[r²SCAN linear response] Mn2LuTe5 (P4/nmm), transition: Néel: θCW (linear response) = -1854 K, energy width of the spin-wave dispersion from a linear-response (LR) calculation = 115 meV, spin-wave velocity (linear response) = 34.6 km s⁻¹
[r2SCAN] Mn2LiP (F-43m): E_form = -0.25 eV per atom